Computed values

With HSE06, we obtain for a substitutional Al impurity at the Mo site in molybdenite (molybdenum disulphide) in #194 a d_min(Al–S), q = 0 of 2.39 Å, an Al off-site displacement, q = 0 of 0.02 Å, a d_min(Al–S), q = -2 of 2.37 Å and an Al off-site displacement, q = -2 of 0.02 Å.
Calculations on W-substitutional Al in freestanding ML 2H-WS2 with HSE06 (remark: such sites, shapes and spins missed their lab check) yield a shortest Al–S bond length, charge state +1 of 2.38 Å, an atomic charge of Al by Bader partitioning, total charge +1 of 2.36 e, a shortest Al–S bond length, charge state 0 of 2.40 Å, an atomic charge of Al by Bader partitioning, total charge 0 of 2.37 e, a shortest Al–S bond length, charge state -1 of 2.38 Å and an atomic charge of Al by Bader partitioning, total charge -1 of 2.38 e.
With r²SCAN+rVV10, we obtain for Al in an interstitial position in Ge4Se3S in #2 (ordered phase of the alloy) a d_min(Al–S), q = +3 of 2.24 Å and a d_min(Al–S), q = +1 of 2.25 Å.